Q: What does r2SCAN+SOC give for the (100) facet of NaPdTl₂F₆ in I4/mmm, #139 (11.9 Å thick layer)?
A: The work function is 5.54 eV.

Q: What does LDA give for the point defect V_In⁰ (site 2 of 2) in In₃Ga₅P₈ in Pmm2, #25 (32-atom simulation cell, with respect to the elemental phases) (remark: doubtful: it includes the strain energy of another functional's geometry)?
A: The formation energy is 3.93 eV.

Task: estimate the BEEF-vdW result for the (11-20) facet of ZrPdSn in P6₃/mmc, #194 (9.3 Å thick layer) (remark: doubtful: it includes the strain energy of another functional's geometry).
Answer: surface energy 1.31 J/m²

Q: What does r²SCAN give for a slab cut parallel to the (100) plane of BaYb₂NiO₅ (thickness ≈ 7 Å) (remark: 4f moments left out)?
A: The net magnetic moment is 0.22 μB per atom.

Q: What does GGA-PBEsol give for Hf₃Zr₃In₈ in Amm2, #38?
A: The formation energy is -0.15 eV per atom.

Q: What does r²SCAN give for the point defect Ir_Al in D03 Cu₃Al (1/8 substitution)?
A: The lattice constant a is 5.786 Å, the mean distance from the doped site to its 8 nearest neighbours is 2.535 Å and the change in volume per atom is 0.181 %.

Q: What does revTPSS give for the point defect V_Se⁰ in Pb₄S₃Se in Cmmm, #65 (32-atom simulation cell, with respect to the elemental phases) (remark: doubtful: it includes the strain energy of another functional's geometry)?
A: The formation energy is 2.36 eV.

Task: estimate the HSE06 result for the (11-20) facet of FePt₂ in P6₃/mmc, #194 (8.6 Å thick layer).
Answer: net magnetic moment 1.41 μB per atom

Task: estimate the r2SCAN+SOC result for the point defect Cl_S (4-fold site) in Zr₅S₈ in R-3m, #166 (1/32 substitution) (remark: doubtful: the cells may differ in a second way, such as a distortion that only some of them made, so their differences needn't come from the stated change).
Answer: density of states within about 0.4 eV of the Fermi level 0.352 states/eV per atom

Q: What does r²SCAN give for Al2GaP2As in Imm2?
A: The lattice constant a is 3.915 Å, the lattice constant b is 3.915 Å, the lattice constant c is 16.58 Å, the density is 3.404 g/cm³, the mean distance to the nearest neighbour is 2.387 Å and the shortest distance between two atoms is 2.375 Å.

Q: What does r2SCAN+SOC give for ScAg3Zn8 in P3m1?
A: The density of states within about 0.4 eV of the Fermi level is 0.336 states/eV per atom.

Task: estimate the BEEF-vdW result for the point defect Au_Pt in PtGaGe in F-43m, #216 (1/8 substitution) (remark: doubtful).
Answer: substitution energy 1.13 eV